non-crystalline ZrSiO₄, reaction Si-O + NH3 → Si-NH2 + H-O of one molecule with one Si-O bond, for the bond with the lowest-energy transition state found by r2SCAN on r2SCAN+rVV10 geometries (remark: barely checked against measurements; a learned potential made the glass; probably about 0.2 eV too low, to judge by coupled cluster on molecules; the search is unsure in glasses with a metal; a higher saddle may lie on the way; includes the molecule's move from another atom, where it may react more easily) → E_act with respect to the molecule's most favorable state next to the bond 1.15 eV
α-cristobalite SiO2(101) with 4.9 single silanols per nm², reaction O-Mg(C5H5)* + N2H4 → O-Mg(NHNH2)* + CpH (co-reactant's ligand exchange; following O-H* + MgCp2 → O-Mg(C5H5)* + CpH; the grafted Mg is bonded to one O and one OH of the surface), 1.63 nm² cell by RPBE//r2SCAN+rVV10 (remark: r2SCAN+rVV10 missed its lab check on barriers; a lower path may exist) → activation energy from the adsorbed state 0.78 eV, ETS relative to the separated reactants 0.46 eV
Si(100)-(2×1), with one F on each dimer atom, etch step (*Si)2(*SiF)SiF + CF3(g) → (*Si)(*SiF)SiF(CF3) + *Si• (CF3• breaking the Si-Si back bond), 1.18 nm² cell by HSE06-D3(BJ)//r2SCAN+rVV10 with a ωB97M-V cluster correction (remark: r2SCAN+rVV10 missed its lab check on barriers; a lower path may exist; for an etchant aimed at that atom, though a free one may go elsewhere; semilocal DFT tends to lower or remove radicals' barriers) → activation energy from the adsorbed state 0.60 eV, barrier height relative to the separated reactants 0.41 eV, Ea,rev 1.02 eV, overall energy barrier (largest rise from any state to a later one) 0.60 eV
hydroxylated bixbyite In₂O₃(111) with 3.4 bridging OH/nm², reaction O-ZnCl* + H2O → O-Zn(OH)* + HCl (co-reactant's ligand exchange; following O-H* + ZnCl2 → O-ZnCl* + HCl; the grafted Zn is bonded to one O and one OH of the surface), 1.78 nm² surface cell by r2SCAN+rVV10 (remark: this method missed its lab check on barriers; a lower path may exist; no saddle was found) → activation energy from the adsorbed state 2.57 eV
bare InP(110), reaction Mg(C5H5)2(g) → MgC5H5* + C5H5* (dissociative adsorption; MgC5H5 goes to the In atom and C5H5 to the P atom) at two top atoms that face each other across a trough (bare In and bare P), 1.47 nm² surface cell by RPBE//r2SCAN+rVV10 (remark: r2SCAN+rVV10 missed its lab check on barriers; a lower path may exist) → energy barrier from a local minimum to a saddle point, largest along the path 1.52 eV, transition state energy with respect to the isolated reactants 1.66 eV, reverse barrier (largest rise from a minimum to a saddle) 0.14 eV, overall energy barrier (largest rise from any state to a later one) 1.66 eV
(0001)-oriented beta-Si₃N₄ with surface concentrations of 6.0 NH₂/nm2 and 6.0 NH/nm2, reaction N-H* + N-AlMe(OiPr)* → (N)2Al(OiPr)* + CH4 (later ligand exchange; following N-H* + AlMe2(OiPr) → N-AlMe(OiPr)* + CH4; the grafted Al is bonded to one N and two NH2 of the surface), 1.50 nm² supercell by r2SCAN+rVV10 (remark: this method missed its lab check on barriers; a higher saddle may lie on the way; other bonds change too) → Ea 1.02 eV, activation barrier for the reverse reaction, starting from the adsorbed products 1.16 eV
non-crystalline Y₂Si₂O₇, reaction Y-O + NH3 → Y-NH2 + H-O of one molecule with one Y-O bond, for the bond with the lowest-energy transition state found by r2SCAN+rVV10 (remark: barely checked against measurements; a learned potential made the glass; probably about 0.2 eV too low, to judge by coupled cluster on molecules; the search is unsure in glasses with a metal; the attacked bond doesn't fully break) → E_act with respect to the molecule's most favorable state next to the bond 0.72 eV
otherwise H-saturated Ge(110), reaction AsH2* + H* → AsH* + H2(g) (elimination from an adsorbed fragment; the group's H leaves with the other site's H) at two bonded surface atoms (Ge-AsH2 and Ge-H), 1.36 nm² surface cell by rev-vdW-DF2//r2SCAN+rVV10 (remark: not checked against measurements) → Ea 1.44 eV, max(Ej − Ei) over all states i and later states j of the reaction path, including the desorbed state 1.55 eV
hydroxylated ZnO (wurtzite) (0001), 5.6 bridging OH/nm^2, reaction OH* + N2H4 → NHNH2* + H2O (surface group's replacement), 1.08 nm² surface cell by ωB97M-V//r2SCAN+rVV10 (remark: not checked against measurements; a more strongly bound state lies off this path; the polar slab has an unscreened field; the product isn't quite the equation's) → activation energy from the adsorbed state 0.29 eV, max(Ej − Ei) over all states i and later states j of the reaction path, including the desorbed state 1.23 eV
H-covered InN(000-1), reaction Ga(CH3)3(g) + H* → Ga(CH3)2* + CH4(g) (exchange with a surface group; the molecule's C atom bonds to the surface group's H atom, and the rest of the molecule stays on the surface) at a surface N atom, H on three top atoms in four, 1.30 nm² cell by HSE06-D3(BJ)//r2SCAN+rVV10 (remark: not checked against measurements) → activation energy from the adsorbed state 1.70 eV, transition state energy with respect to the isolated reactants -0.32 eV, Ea,rev (from adsorbed products) 0.77 eV
non-crystalline GeSe, reaction Ge-Se + NH3 → Ge-NH2 + H-Se of one molecule with one Ge-Se bond, typical-bond average, N = 3 by r2SCAN+rVV10 (remark: barely checked against measurements; a learned potential made the glass; probably about 0.2 eV too low, to judge by coupled cluster on molecules; many such bonds gave no path; at some sites the attacked bond doesn't fully break; a higher saddle may lie on the way; at some sites a higher saddle may lie on the way; at some sites it includes the molecule's move from another atom, where it may react more easily) → E_act with respect to the molecule's most favorable state next to the bond 1.57 eV
Ru(101̄0) at zero adsorbate coverage, etch step HF(g) → F (on 1 Ru) + H (on 3 Ru) (HF breaking its H-F bond), 0.92 nm² surface cell by RPBE//r2SCAN+rVV10 (remark: not checked against measurements; its electronic state is in doubt; r2SCAN+rVV10's magnetism here may be an artefact) → activation energy from the adsorbed state 0.39 eV, TS energy relative to separated reactants 0.31 eV, reverse reaction barrier 0.95 eV